When CH₃CH₂OH* → CH₃CH₂O* + H* on Rh(111) with 2.5 Me-amd per nm² (1.57 nm² cell, Me-amd: N,N'-dimethylacetamidinate) is calculated with harmonic transition-state theory on RPBE//rev-vdW-DF2 (remark: the reactant is unbound in this method, so this means little), the log10(kf/s⁻¹) at 200 °C is 3.0, the log10(kf/s⁻¹) at 300 °C is 4.6 and the log10(kf/s⁻¹) at 400 °C is 5.7. When the reaction Ru(EtCp)2* → Ru(cyclo[C(CHCH3)CHCHCHCH])(EtCp)* + H* on Ru(0001) precovered with 3.8 CO per nm² (in-plane cell area 1.59 nm²) is calculated with harmonic transition-state theory on RPBE//rev-vdW-DF2 (remark: may be too fast, as any rise to the separated fragments isn't counted; the reactant is unbound in this method, so this means little), the log10(kf/s⁻¹) at 200 °C is 5.7, the log10(kf/s⁻¹) at 300 °C is 7.0 and the log10(kf/s⁻¹) at 400 °C is 7.9.